First-principles data

According to r2SCAN+D3(BJ)-ATM, a sheet of Sn2S3Se (space group Cm) (2 layers) (remark: doubtful) has an electron affinity of 5.1 eV.
At the DFT-PBE level, the point defect In(Ga)^× (site 2 of 2) in InGa2AlO6 (space group R3, rhombohedral) (supercell size: 40 atoms) shows a computed largest energy gap near the Fermi level of 2.898 eV and a computed occupied-unoccupied gap of 2.898 eV.
At the SCAN level, the point defect O(i)^× in Hf2ZrTiO8 (space group I-42m, tetragonal) (supercell size: 24 atoms) shows a computed largest energy gap near the Fermi level of 3.451 eV and a computed occupied-unoccupied gap of 3.451 eV.
At the DFT (LDA) level, V2TaNbO8 (space group Pm, monoclinic) shows a formation energy from the elements of -2.9 eV atom⁻¹.
According to MACE-MPA-0 (machine-learned potential), Ta4Nb2CN2 (space group P1, triclinic) has a polycrystalline transverse sound velocity of 2.896 km s⁻¹ and an elastic-constant Debye temperature T_D of 403.1 K.
According to revPBE, the (001) facet of HfTiO4 (space group P-42_1m, tetragonal) (film thickness 18.5 Å) has a computed band-gap energy of 2.5 eV. Measurements on HfTiO4 (orthorhombic, Pbcn) find an optical gap of 3.42 eV (film, annealed, indirect allowed transition, XPS Hf:Ti 0.38:0.62, optical absorption).
At the r2SCAN+rVV10 level, a sheet of TaMoSe3S shows a DOS within ~0.4 eV of E_F of 0.422 states/eV per atom and a mixing enthalpy ΔH_mix with respect to TaMoSe4 and TaMoS4 in the same 2D structure of -10.79 meV atom⁻¹.
According to PBE+D3(BJ), an isolated sheet of NbSSe (space group R3m, rhombohedral) (3-layer stack) has a mean nearest-neighbour distance of 2.508 Å, a vertical distance between the top and bottom atoms of 15.47 Å and an average layer-to-layer distance of 6.108 Å.
At the MACE-MPA-0+D3(BJ) (machine-learned potential) level, the (110) facet of rock-salt RbH (space group Fm-3m, cubic) (film thickness 4.2 Å) shows a γ_surf of 0.4 J m⁻².
According to MACE-MPA-0 (machine-learned potential), Nb substituting for Sc in ScTa2V (space group Pmm2) (1 in 8) has a substitution energy E_sub of -0.9 eV.
According to SevenNet-0 (machine-learned potential), the point defect V(O)^× (next to 2 Ti) in Ba4Ti2PtO10 (space group Cmce, orthorhombic) (34-atom host supercell, chemical potentials taken from the elemental phases) has an E_form of 3.3 eV.
At the DFT-HSE06 level, rock-salt PbTe (space group Fm-3m) shows a computed band-gap energy of 1.1 eV. Measurements on PbTe (Fm-3m) find a band gap of 0.32 eV (direct).